First-principles data

Calculations on Ga2NbTa2 [No. 127] with LAK (remark: doubtful: it includes the strain energy of another functional's geometry) yield a formation energy from the elements of -0.4 eV/atom.
With SevenNet-l3i5 (machine-learned potential), we obtain for CrMo2Si2C5 [P3m1] (remark: doubtful: it relaxed to a cell whose proportions differ from the given one's by over 8%) a formation energy from the elements of 0.3 eV/atom.
With PET-MAD-S 1.6 (machine-learned potential), we obtain for AgAlBaH6 [No. 216] a formation energy from the elements of -0.2 eV/atom.
Calculations on CGe5Si4 [No. 44] with HSE06 (remark: doubtful: it includes the strain energy of another functional's geometry) yield a formation energy from the elements of 0.2 eV/atom.
With LDA, we obtain for F6GeZr [No. 67] (remark: doubtful: it includes the strain energy of another functional's geometry) a formation energy from the elements of -3.3 eV/atom.
Calculations on Cd3S2Te [No. 71] with PET-OMAD-S (machine-learned potential) yield a formation energy from the elements of -0.4 eV/atom.
With PBEsol, we obtain for AlAs2In3Sb2 [No. 156] a formation energy from the elements of -0.1 eV/atom.
With OFR2, we obtain for U2Zr [No. 191] a formation energy from the elements of 0.1 eV/atom.
With PBEsol, we obtain for FeInLa3 [No. 221] a formation energy from the elements of -0.2 eV/atom.
With r2SCAN, we obtain for CP2S3Y6 [No. 12] a formation energy from the elements of -2.0 eV/atom.
Calculations on Si2GeC3 [Cm] (Cm order with 50% unlike pairs) with GAM (remark: doubtful: it includes the strain energy of another functional's geometry) yield a formation energy from the elements of 0.1 eV/atom.
Calculations on GaH5K2 [No. 123] with HSE06 yield a formation energy from the elements of -0.1 eV/atom.
With SCAN+rVV10, we obtain for Al2Co [No. 225] a formation energy from the elements of -0.3 eV/atom.
Calculations on Ga4Al3Sb4As3 [Imm2] with r²SCAN+SOC (remark: doubtful: it includes the strain energy of another functional's geometry) yield a formation energy from the elements of -0.3 eV/atom.
With AM05, we obtain for HInNaP [No. 186] (remark: doubtful: it includes the strain energy of another functional's geometry) a formation energy from the elements of -0.2 eV/atom.
With r2SCAN, we obtain for C5FeO5 [No. 15] (remark: doubtful: it includes the strain energy of another functional's geometry) a formation energy from the elements of -0.7 eV/atom.